r2SCAN+rVV10 run on clean Si(001)-2×1, strained by −3.0% in its plane, reaction Pb (adatom) + Si (top layer) → Pb (top layer) + Si (adatom) (incorporation of an adatom), 2.22 nm² cell (remark: not checked against measurements) finished: incorporation energy (negative if favorable) = 0.42 eV